{"compound": "amorphous In2O3", "system": "one He atom, at one cell's bottleneck, in a ring of 5 In and 5 O atoms, centred 1.41 Å from the nearest atom of the undisturbed glass, closest contact He to O 2.04 Å", "method": "transition-state theory on r²SCAN+rVV10", "remark": "not checked against measurements; a learned potential made the glass; bonds of the glass change; uncertain by an order of magnitude or more; a real film may be far more permeable", "decimal logarithm of the permeability P (mol m⁻¹ s⁻¹ Pa⁻¹) of that simulation cell in the dilute-gas limit at 25 °C": -44.0, "decimal logarithm of the permeability P (mol m⁻¹ s⁻¹ Pa⁻¹) of that simulation cell in the dilute-gas limit at 200 °C": -32.7, "decimal logarithm of the permeability P (mol m⁻¹ s⁻¹ Pa⁻¹) of that simulation cell in the dilute-gas limit at 400 °C": -27.0}
{"compound": "amorphous GeSe network", "system": "one H2O molecule", "method": "transition-state theory on r²SCAN+rVV10", "remark": "not checked against measurements; a learned potential made the glass; may hold only below about 10^4 Pa; uncertain by an order of magnitude or more; a real film may be far more permeable; in some cells a lower path may be missing, or what the saddle joins is unconfirmed, or the barrier is only a lower bound for its path", "log10 of the permeability coefficient in mol/(m·s·Pa) at infinite dilution and 25 °C, median over 5 simulation cells": -26.6}
{"compound": "amorphous GeSe2", "system": "one CH4 molecule, at one cell's bottleneck, in a ring of 10 Ge and 10 Se atoms, centred 2.56 Å from the nearest atom of the undisturbed glass, closest contact H to Se 2.61 Å", "method": "transition-state theory on r²SCAN+rVV10", "remark": "not checked against measurements; a learned potential made the glass; uncertain by an order of magnitude or more; a real film may be far more permeable", "decimal logarithm of the permeability P (mol m⁻¹ s⁻¹ Pa⁻¹) of that simulation cell in the dilute-gas limit at 25 °C": -24.9, "decimal logarithm of the permeability P (mol m⁻¹ s⁻¹ Pa⁻¹) of that simulation cell in the dilute-gas limit at 200 °C": -21.2, "decimal logarithm of the permeability P (mol m⁻¹ s⁻¹ Pa⁻¹) of that simulation cell in the dilute-gas limit at 400 °C": -19.2}
{"compound": "amorphous ZrSiO4 network", "system": "one triplet O2 molecule, at one cell's bottleneck, in a ring of 1 Zr, 5 Si and 6 O atoms, centred 1.55 Å from the nearest atom of the undisturbed glass, closest contact O to Zr 2.33 Å", "method": "transition-state theory on r²SCAN+rVV10", "remark": "not checked against measurements; a learned potential made the glass; the search can miss sites where the gas takes an electron or reacts; a lower path may be missing; uncertain by an order of magnitude or more; a real film may be far more permeable", "decimal logarithm of the permeability P (mol m⁻¹ s⁻¹ Pa⁻¹) of that simulation cell in the dilute-gas limit at 25 °C": -50.3, "decimal logarithm of the permeability P (mol m⁻¹ s⁻¹ Pa⁻¹) of that simulation cell in the dilute-gas limit at 200 °C": -37.6, "decimal logarithm of the permeability P (mol m⁻¹ s⁻¹ Pa⁻¹) of that simulation cell in the dilute-gas limit at 400 °C": -31.1, "decimal logarithm of the permeability P (mol m⁻¹ s⁻¹ Pa⁻¹) of that simulation cell in the dilute-gas limit at 900 °C": -24.4}